Computed values

With HSE, we obtain for a (0001)-oriented CuCo surface (R-3m) (16.4 Å thick film) (remark: doubtful: the cells may be in different spin or electronic states, so their differences needn't come from the stated change) a net magnetic moment μ of 0.97 μ_B/atom.
Calculations on the (10-10) surface of Fe2Co3Ge (P-3m1) (13.8 Å film) with HSE yield a net magnetic moment μ of 1.84 μ_B/atom.
With HSE, we obtain for a (11-20)-oriented Cu₃Ni₄Co surface (P3m1) (3.7 Å thick film) a net magnetic moment μ of 0.70 μ_B/atom.
With HSE, we obtain for CoNb₃C₄ (Pm-3m) a net magnetic moment μ of 0.12 μ_B/atom.
Calculations on Rh₃MnSc₂ (P-3m1) with HSE yield a net magnetic moment μ of 0.76 μ_B/atom.
Calculations on the (010) surface of CoPt2Ni3 (Cm) (6.6 Å film) with HSE yield a net magnetic moment μ of 1.03 μ_B/atom.
Calculations on a (100)-oriented Ni₄GdAs₂ surface (P4₂/mnm) (7.2 Å thick film) with GGA-PBEsol yield a net magnetic moment μ of 1.11 μ_B/atom.
With r²SCAN, we obtain for the (11-20) surface of Ru2Co (P-6m2) (7.9 Å film) a net magnetic moment μ of 0.97 μ_B/atom.